Simulation summary

* monoclinic hafnium dioxide, Ti<sub>Hf</sub>-F<sub>i</sub> associate: HSE06 (remark: Ti_Hf–F_i can rearrange into a lower defect; shallow levels aren't counted) most negative stable charge state -3 e
* beta-gallia [C2/m], V<sub>Ga</sub>-H<sub>i</sub> associate: HSE06 (remark: v_Ga–H_i can rearrange into a lower defect; shallow levels aren't counted) most negative stable charge state -2 e